Simulation summary

r2SCAN meta-GGA gives a Zn atom (bonded to 4 O; 3.34 Å from the defect) at interstitial H (charge -1; as a hydroxyl; nearest metals Ga at 2.4 Å, Zn at 2.6 Å, In at 2.8 Å, Ga at 3.1 Å and Zn at 3.3 Å) in amorphous InGaZnO4 (remark: such values missed their lab check; a learned potential made the glass; metals trap two of the electrons, and in HSE06 such forms are almost never as stable as charge +1; includes a lasting rearrangement of the glass) a quadrupole coupling C_Q of ⁶⁷Zn of -27.2 MHz and a field-gradient asymmetry η of 0.66.
LAK on r²SCAN geometries predicts that a Zn atom (bonded to 4 O; 3.03 Å from the defect) at interstitial H (charge -1; as a hydroxyl; nearest metals Zn at 2.4 Å, Zn at 2.4 Å, Zn at 2.5 Å, Ga at 2.8 Å and In at 3.0 Å) in amorphous In-Ga-Zn oxide (In:Ga:Zn = 1:1:2) (remark: such values missed their lab check; a learned potential made the glass; it may ionize in a larger cell; metals trap two of the electrons, and in HSE06 such forms are almost never as stable as charge +1) has a quadrupole coupling C_Q of ⁶⁷Zn of -12.5 MHz.
r2SCAN meta-GGA predicts that a Zn atom (bonded to 4 O at 1.95 to 2.02 Å) in amorphous InGaZnO_x (In/Ga/Zn molar ratio 1/1/4) (defect-free, quenched sample 4) (remark: such values missed their lab check; a learned potential made the glass) has a quadrupole coupling C_Q of ⁶⁷Zn of -19.5 MHz and a field-gradient asymmetry η of 0.76.
HSE06 on r²SCAN geometries predicts that a Zn atom (bonded to 4 O; to 5 O without the defect; 2.44 Å from the defect) at interstitial H (charge -1; as a hydroxyl; nearest metals Zn at 2.3 Å, Zn at 2.4 Å, Ga at 2.4 Å, Zn at 2.7 Å and Zn at 2.9 Å) in amorphous InGaZnO_x (In/Ga/Zn molar ratio 1/3/6) (remark: such values missed their lab check; a learned potential made the glass; metals trap two of the electrons, and in HSE06 such forms are almost never as stable as charge +1) has a quadrupole coupling C_Q of ⁶⁷Zn of -21.6 MHz.
LAK on r²SCAN geometries predicts that a Zn atom (bonded to 4 O; 3.35 Å from the defect) at an O vacancy holding one H (charge +1; as H on metal; the missing O was bonded to 2 In and 1 Zn; nearest metals Zn at 1.8 Å, In at 2.1 Å, Zn at 2.7 Å, In at 2.7 Å and Zn at 2.9 Å) in amorphous In-Zn oxide (In:Zn = 1:3) (remark: such values missed their lab check; a learned potential made the glass; includes a lasting rearrangement of the glass) has a quadrupole coupling C_Q of ⁶⁷Zn of -22.5 MHz.